Computed values

r2SCAN + harmonic transition-state theory gives diffusion of interstitial Br in cubic WN (tungsten mononitride) (Pm$\bar{3}$m) (Br_N at rest (N ejected), p(HBr) = p(H$_{2}$) = 1 bar, infinite dilution, compound formation suppressed) (remark: not checked against measurements; the lowest interstitial has a host atom off its site, which may take a high barrier to reach; in the undisturbed crystal it would dissolve less, bind to vacancies much more strongly and perhaps move faster; the small cell strains the interstitial, raising its energy; one saddle of the network is mostly a move of host atoms, with an assumed prefactor; a lower path may have been missed) a log₁₀[Φ/(atoms m⁻¹ s⁻¹)] at 100 °C of -132.7, a log₁₀[Φ/(atoms m⁻¹ s⁻¹)] at 400 °C of -66.3 and a log₁₀[Φ/(atoms m⁻¹ s⁻¹)] at 800 °C of -35.5.